DFT results

Crystal  Space group  Theory  Result  experiment
ThU2Se3S3  P-62m  r2SCAN  density 8.44 g cm⁻³; ΔE vs. competing phases 32 meV per atom; cohesive energy Ec 5.56 eV/atom  -
CoTcCl6  R3  r²SCAN+U+rVV10  density 3.33 g cm⁻³; ΔE vs. competing phases -24 meV per atom  -
GdPdPb  P-62m  PBE  density 11.01 g cm⁻³; ΔE vs. competing phases -34 meV per atom; cohesive energy Ec 4.17 eV/atom; Fermi-level density of states 0.52 per eV per atom  -
CuCr2TeS2Cl  P4_1  r2SCAN  density 4.66 g cm⁻³; ΔE vs. competing phases 52 meV per atom; cohesive energy Ec 3.72 eV/atom  -
Mn2FeCl6  P42/mnm  r²SCAN+U+rVV10  density 3.19 g cm⁻³; ΔE vs. competing phases 14 meV per atom  -
Sr2SbBr  R-3m  r²SCAN+rVV10  density 4.33 g cm⁻³; cohesive energy Ec 3.74 eV/atom  -
Ac2NiMnO6  C2/m  r²SCAN+U  density 9.07 g cm⁻³; ΔE vs. competing phases -48 meV per atom  -
OsO2F  Cc  r²SCAN+rVV10  density 8.56 g cm⁻³; ΔE vs. competing phases 23 meV per atom; cohesive energy Ec 5.17 eV/atom  -
NdMg5Pt3  Amm2  r2SCAN  density 7.96 g cm⁻³; ΔE vs. competing phases 29 meV per atom; Fermi-level density of states 0.43 per eV per atom  -
K2MgCrF6  P4/mmm  r²SCAN+U  density 3.28 g cm⁻³; ΔE vs. competing phases 37 meV per atom  -
ZrNI  P4/nmm  r²SCAN+rVV10  density 5.83 g cm⁻³; ΔE vs. competing phases 63 meV per atom; cohesive energy Ec 5.68 eV/atom  ZrNI (FeOCl type, Pmmn): density 5.31 g/cm³ (X-ray density, X-ray powder diffraction)
CuNiO2  I4_1/amd  r²SCAN+U  density 6.82 g cm⁻³; ΔE vs. competing phases 94 meV per atom  -